Computed values

An O atom (bonded to 1 In, 1 Ga and 1 Zn; to 1 In, 2 Ga and 1 Zn without the defect; 1.85 Å from the defect) at interstitial H (charge +1; as a hydroxyl; nearest metals Ga at 2.3 Å, Ga at 2.7 Å, In at 2.8 Å, Zn at 2.9 Å and In at 3.0 Å) in a-InGaZnO4 obtained at a quenching rate of 3 K ps⁻¹ was studied in HSE06 on r2SCAN geometries (remark: such values missed their lab check; a learned potential made the glass; includes a lasting rearrangement of the glass), where its C_Q(¹⁷O) equals -2.98 MHz. Within r2SCAN+rVV10, a freestanding HfO2 membrane with (001) faces and 12 cation layers, derived from the polar oIII polymorph (Pca2_1) (polarization along the c axis, (1×2) surface cell, 1 O²⁻ added to the positive side and 1 removed from the negative side per 52 Å²) (remark: not checked against measurements) is found to have a mean cation–O bond length for 2-coordinate O on the negatively polarized surface of 1.96 Å, a mean Bader charge qB of oxygen with 2 cation neighbours at the negatively polarised face of -1.23 e, a mean cation–O bond length for 3-coordinate O on the negatively polarized surface of 2.14 Å and a mean Bader charge qB of oxygen with 3 cation neighbours at the negatively polarised face of -1.34 e. the surface reaction Ir(CH2CCH2)(CO)3(a) → Ir(CO)3(a) + CH2CCH2(a) over Si-terminated IrSi(011) (axes b < a < c) was studied in RPBE//rev-vdW-DF2 (remark: this method puts whole depositions too far uphill), where its ΔE of reaction with adsorbates at infinite separation equals -0.25 eV. the aqueous reaction Si(NH2)3-NHSi(OH)3 + HF2⁻ (Si–N scission, SiN_x cluster model) (3 extra explicit H2O, [etchant] = 1 M, associative pathway) was studied in ωB97M-V/SMD//B3LYP-D4 (remark: this method missed its lab check; probably overstates the barrier, as another protonated group would leave first; ωB97M-V's Si-N barriers are far below those from measured etch rates), where its effective activation Gibbs energy at 25 °C (maximum rise above the lowest preceding minimum, reactants included) equals 48.1 kJ/mol, its log10 k (Eyring, per bond, k in s⁻¹, 25 °C, 1 M etchant) equals 4.4 and its per-bond log_10(k_TST/L mol⁻¹ s⁻¹) at 25 °C in the dilute limit equals 9.0. Within PBEsol on r2SCAN+rVV10 geometries, Sr3Ti2O7:Ca (Ruddlesden-Popper structure, 2 Ca in place of Sr per 2 f.u.) (lowest arrangement found, stress-free, space group Cc, the ideal Ruddlesden-Popper cell's axes a ≤ b) (remark: this method missed its lab check) is found to have an electronic dielectric constant along a of 5.50, an ε∞ along b of 5.50 and an ε∞ along c of 5.26. A surface Ni atom (bonded to 6 Al and 4 Ni, and to Si of the adsorbate; 0.2 Å below the adsorbate-free surface's top heavy atom) beside intact adsorbed Si(OEt)4 on clean NiAl(110) (adsorption density 1.08 nm⁻²) was studied in r2SCAN ΔSCF on r2SCAN+rVV10 geometries (remark: its lab check passed, but had no case like this; partly dissociated, with a bond stretched by over 18%), where its Ni 2p3/2 binding energy (referenced to the Fermi level, calibrated to one measured line) equals 853.32 eV, its Ni 2p3/2 relative binding energy (substrate line set to zero) equals 0.45 eV, its Ni 2p3/2 CLS in the initial-state approximation, relative to the substrate peak equals 0.33 eV and its core-hole screening contribution to the Ni 2p3/2 BE shift relative to the substrate signal equals 0.12 eV. Within scalar-relativistic r2SCAN, an isolated neutral Na–Se atom pair (spin-polarized (unrestricted), lowest state found) is found to have an expectation value of the S² operator with the atoms 0.5 Å apart of 0.75, an expectation value of the S² operator with the atoms 0.6 Å apart of 0.76, an expectation value of the S² operator with the atoms 0.7 Å apart of 0.76, an expectation value of the S² operator with the atoms 0.8 Å apart of 0.76, an expectation value of the S² operator with the atoms 0.9 Å apart of 0.76 and an expectation value of the S² operator with the atoms 1 Å apart of 0.76. An O atom (bonded to C, and to W of the surface) of intact adsorbed CO2 on bare W(110) surface (adsorption density 0.88 nm⁻²) was studied in r2SCAN ΔSCF on r2SCAN+rVV10 geometries (remark: its lab check passed, but had no case like this; at best metastable, as a reacted form is lower), where its O 1s binding energy (referenced to the Fermi level, calibrated to one measured line) equals 530.66 eV. The (110) antiphase boundary in InP in F-43m, cubic (laterally shifted from the ideal geometry, p = 2×10²⁰ cm⁻³) was studied in PBEsol on r2SCAN geometries (remark: not checked against measurements), where its fault energy per unit area equals 358 mJ/m². Within rev-vdW-DF2, CH2CNHC adsorbed on the Ru (0001) facet is found to have a smallest bond length between C of the adsorbate and Ru of the surface of 1.98 Å, a smallest bond length between N of the adsorbate and Ru of the surface of 2.17 Å, a d(C–N) in the adsorbate of 1.43 Å, a d(N–H) in the adsorbate of 1.03 Å, a C–C bond distance in the adsorbate of 1.44 Å and a r_max(C–H), adsorbate-internal bonds of 1.10 Å. Ni interstitial migration in TaC in Fm-3m, cubic was studied in r2SCAN (remark: not checked against measurements), where its 3D migration barrier equals 2.55 eV and its E_sol of Ni at the highest saddle point (μ_Ni = E_bulk) equals 7.12 eV. Within r2SCAN, a Ga atom (neighbours O at 1.83, 1.83, 1.85 and 1.90 Å; nearest metal Ga at 2.98 Å; 3.55 Å from the defect) at interstitial H (charge 0; as H on metal; nearest metals Zn at 1.7 Å, Zn at 1.9 Å, Zn at 2.7 Å, In at 2.8 Å and Zn at 2.8 Å) in amorphous In-Ga-Zn oxide (In:Ga:Zn = 1:3:2) (remark: a learned potential made the glass; this method's Ga and In couplings were 30 to 70% too small in two measured radicals; the isotropic part lacks core polarization; this form is never the stable one in HSE06) is found to have an isotropic component of the ⁶⁹Ga hyperfine coupling tensor of -14.8 MHz, a ⁶⁹Ga principal hyperfine coupling (smallest in magnitude) of -13.0 MHz, a ⁶⁹Ga hyperfine tensor eigenvalue of second-largest magnitude of -15.1 MHz and a principal ⁶⁹Ga hyperfine coupling constant of largest magnitude of -16.3 MHz. Within scalar-relativistic CCSD(T), an isolated neutral P–K atom pair (lowest state found, E(AB) − E(A) − E(B)) (remark: not checked against measurements) is found to have a potential energy of interaction with the atoms 0.25 Å apart of 3675.4 eV, a potential energy of interaction with the atoms 0.3 Å apart of 2525.9 eV, a potential energy of interaction with the atoms 0.35 Å apart of 1798.7 eV, a potential energy of interaction with the atoms 0.4 Å apart of 1273.2 eV, a potential energy of interaction with the atoms 0.45 Å apart of 925.2 eV and a potential energy of interaction with the atoms 0.5 Å apart of 692.1 eV. A Zn_Si-Zn_Si pair in Si (charge 0, spin 1, about D3d symmetry, nucleus: Si with 4 Si at 2.35 to 2.36 Å, 3.8 Å from the atom with the most spin, mean of 12 alike) was studied in HSE06 (remark: the ground state is unsure; probably depends on the cell's size), where its N↑ − N↓ in the atom's Voronoi cell equals 0.018 electrons, its l = 0 projected spin population in the atom's PAW sphere equals 0.001 electrons, its Np↑ − Np↓ in the atom's PAW sphere equals 0.009 electrons and its d-orbital spin population in the atom's PAW sphere equals 0.001 electrons. Within ωB97M-V//r2SCAN+rVV10, the reaction N-H* + Hf(NO3)4 → N-Hf(NO3)3* + HNO3 on OH- and NH-terminated β-Si3N4(0001) (6.0 OH/nm², 6.0 NH/nm²) (1.50 nm² periodic slab model) (remark: r2SCAN+rVV10 missed its lab check on barriers; other bonds change too; the slab has a lower form) is found to have a TS energy relative to separated reactants of 0.66 eV. Within PBE0-D3(BJ)//ωB97X-D3(BJ), the gas-phase dissociation Ga(CF3)3 → Ga(CF3)2 + CF3 (remark: not checked against measurements) is found to have a bond dissociation energy at 0 K of 2.77 eV. an O vacancy with added N near the interface of amorphous Al2O3 on amorphous InGaZn4O7 (0.1 Å into the amorphous Al2O3 from interface 1) was studied in HISS (remark: one site in one model; a nearby site is lower; a lower state of another sort isn't counted; a lower structure may be missing; includes a wider rearrangement of the stack; not checked against measurements), where its nitrogen binding energy (positive when bound, relative to the free atom) for a charge-conserving reaction at q = +2 equals 2.61 eV, its binding energy with respect to atomic N (positive = exothermic binding) at EF = EV of amorphous InGaZn4O7 equals 3.66 eV and its N binding energy with EF at midgap of a-InGaZn4O7 (free-atom reference, positive = bound) equals 2.61 eV. an isolated slab with 3 metal-atom layers built from bulk P42/nmc Hf0.5Zr0.5O2 in the (110) orientation (indexing cell: 3.6 × 3.6 × 5.2 Å, cation order: alternating Hf/Zr planes, adsorbates: none) was studied in r2SCAN on r2SCAN+rVV10 geometries (remark: not checked against measurements), where its E(parent bulk) − E(monoclinic P21/c bulk) equals 114.1 meV per cation. MoCl5 adsorbed on a full inhibitor layer of bis(dimethylamino)dimethylsilane (bound by SiMe2(NMe2)2 + H* → SiC4H12N* + C2H7N; 2.1 per nm²), less one molecule per cell, on amorphous SiO2 surface with an OH density of 4.1 nm⁻² (1.45 nm² surface unit cell, gas-phase pressure of 10 Pa) was studied in transition-state theory on HSE06-D3(BJ)//r2SCAN+rVV10 (remark: not checked against measurements; a better pose may have been missed; one patch of a glass that a learned potential made; the reference layer relaxed to a lower form; the slab has a lower form; with estimated vibrations), where its log10(equilibrium coverage) of the molecularly adsorbed species at 400 °C, as a fraction of sites and with reactions neglected equals -7.6. Within r2SCAN+rVV10//rev-vdW-DF2, CpH adsorbed on Co/Si-terminated CoSi(100) (remark: the same calculation in rev-vdW-DF2 missed its lab check on binding energies; the slab's lower magnetic state isn't used) is found to have a Gibbs free energy change on adsorption (harmonic) at 200 °C and 10 Pa of -0.33 eV, a Gibbs free energy change on adsorption (harmonic) at 300 °C and 10 Pa of -0.04 eV and a Gibbs free energy change on adsorption (harmonic) at 400 °C and 10 Pa of 0.24 eV. an isolated slab with 6 metal-atom layers built from bulk P42/nmc ZrO2 in the (001) orientation (indexed in a 3.6 × 3.6 × 5.2 Å basis, double-sided replacement of oxygen with NH, 2 per side per 26 Å² cell) was studied in one-shot HSE06 on r2SCAN+rVV10 orbitals and geometries (remark: not checked against measurements), where its surface energy (mean of both faces, relative to the crystal and free NH3 and H2O at 0 K) equals 2.61 J/m2, its E_rel w.r.t. bulk monoclinic P21/c, NH3(g) and H2O(g) at 0 K equals 797.9 meV per cation, its E(parent bulk) − E(monoclinic P21/c bulk) equals 96.6 meV per cation and its substitution energy relative to the clean slab, per O replaced by NH, with NH3 as reactant and H2O as by-product (negative if exothermic) equals 1.080 eV. Within LAK on r2SCAN geometries, a Zn atom (bonded to 4 O; 2.90 Å from the defect) at an O vacancy holding one H (charge -1; as H on metal; the missing O was bonded to 2 Ga and 2 Zn; nearest metals Ga at 1.5 Å, Ga at 1.6 Å, Zn at 1.9 Å, Zn at 2.4 Å and Zn at 2.9 Å) in amorphous GaZnO_x (Ga/Zn = 1/1) (remark: such values missed their lab check; a learned potential made the glass; metals trap two of the electrons, and in HSE06 such forms are almost never as stable as charge +1) is found to have a ⁶⁷Zn quadrupolar coupling constant C_Q of 23.5 MHz. Within r2SCAN+rVV10, the reaction Nb-O + H2O → Nb-OH + H-O of one molecule with one Nb-O bond in amorphous Nb2O5 (at one 2.05 Å bond picked as typical, with the attacked Nb bonded to 7 O, and the leaving O to 2 Nb at an angle of 110° to the bond, with the molecule beside it, before it reacts) (remark: a learned potential made the glass; other bonds change too) is found to have a Nb···O separation of the attacked centre and the leaving atom of 2.06 Å, a Nb–O distance (attacked atom to the molecule's O) of 4.41 Å, a distance d(O–H) between the molecule's O and the H being transferred of 0.99 Å and a leaving O–transferred H separation of 5.11 Å. Ir(111)-supported Pt4 cluster (most stable flat-lying geometry) was studied in r2SCAN+rVV10, where its shortest Pt-Pt distance in the cluster equals 2.59 Å, its shortest interatomic distance to Ir in the surface equals 2.55 Å, its total Bader charge of the cluster equals -0.53 e, its total Hirshfeld spin moment of the cluster equals 0.0 Bohr magnetons and its adhesion energy relative to the free cluster frozen in its supported geometry (positive = bound) equals 12.90 eV. An In atom (bonded to 5 O; 3.67 Å from the defect) at an O vacancy (charge +2; the missing O was bonded to 1 In and 3 Zn; nearest metals Zn at 2.4 Å, Zn at 2.4 Å, Zn at 2.4 Å, In at 2.6 Å and Zn at 3.1 Å) in a-InGaZnO (In:Ga:Zn = 1:1:4) was studied in r2SCAN (remark: not checked against measurements; a learned potential made the glass; includes a lasting rearrangement of the glass; without the cell's charged background, about 0.2 eV higher per unit of positive charge; with the core hole its sign may differ), where its In 1s binding energy shift without final-state effects, relative to the In average in the defect-free film equals 0.38 eV and its In 1s binding energy shift in the initial-state approximation, relative to the same atom without the defect equals 0.08 eV. Within B2GP-PLYP-D3(BJ)//ωB97X-D3(BJ), the gas-phase dissociation PPhCl2 → PCl2 + Ph (remark: not checked against measurements) is found to have a bond dissociation energy at 0 K of 3.45 eV. Within ωB97M-V//ωB97X-D3(BJ), the gas-phase dissociation ZrCpMe2⁺ → ZrMe2 + Cp⁺ (remark: not checked against measurements; a ground state's spin is unsure) is found to have a ΔE of dissociation at 0 K of 7.01 eV. Within r2SCAN+rVV10, F_1 on Cu(100) is found to have a shortest interatomic distance to Cu at the top of the lowest hopping barrier of 2.00 Å, a zTS − z_top(clean) for the lowest-barrier hop of 1.39 Å, a q_Bader at the saddle point of the easiest hop of -0.73 e and an abs(ms) of the adatom from Hirshfeld partitioning, saddle point of the lowest-barrier hop of 0.00 Bohr magnetons. gaseous Ru(NH2NH)Cp(CO)2 was studied in ωB97X-D3(BJ), where its μ_tot equals 3.82 D. Within PBE0-D3(BJ)//ωB97X-D3(BJ), the gas-phase dissociative electron attachment e⁻ + GaMe(NMe2)2 → GaMe(NMe2) + NMe2⁻ (remark: not checked against measurements) is found to have a thermochemical threshold at 0 K of 2.64 eV. Mn on the Ru site at the Σ3 (112)[1-10] symmetric tilt grain boundary of CsCl-type RuAl (GB solute coverage = 1.15 atoms nm⁻²) was studied in r2SCAN + Landauer transport (remark: this method missed its lab check on pure metals' clean boundaries; what a magnetic solute adds depends strongly on the functional; may not be converged), where its excess specific resistance relative to the clean boundary equals 0.176 fΩ m², its RA product equals 0.831 fΩ m², its average electron reflection coefficient equals 53.1 % and its Landauer conductance divided by cross-sectional area equals 0.6390 ×10¹⁵ S/m². Within r2SCAN-D4//ωB97X-D3(BJ), the reaction TeOCl2(g) + e⁻ → TeOCl⁻(g) + Cl(g) (remark: not checked against measurements; a ground state's spin is unsure) is found to have a thermochemical threshold at 0 K of 0.61 eV.